| crystal | symmetry | system | experimental value | theory | calculated min. direct gap [eV] |
|---|---|---|---|---|---|
| tetragonal Cs2NbO3F | No. 107 | - | - | HSE06 | 3.770 |
| monoclinic LuInF4 | No. 15 | - | - | DD-RSH-CAM | 4.792 |
| orthorhombic In4AlPAs4 | No. 44 | - | - | HSE06 | 0.940 |
| orthorhombic SiC (carborundum) | No. 44 | biaxial ε∥ = -1.5%, (001) plane | unstrained SiC (cubic, F-43m): smallest direct gap = 6.0 eV (300 K) | PBEsol | 1.504 |